Computed values

SnWO5 [Amm2], +2% biaxial strain in the (010) plane by r²SCAN -> E_strain 14.63 meV atom⁻¹, average in-plane stress (σxx + σyy)/2 (tensile > 0) 8.131 GPa
tetragonal NiCu₅ [P4/mmm, #123], +1% uniaxial strain along [100] by MEAM (force field) -> E_strain 0.548 meV atom⁻¹, σ (uniaxial, tension positive) 1.474 GPa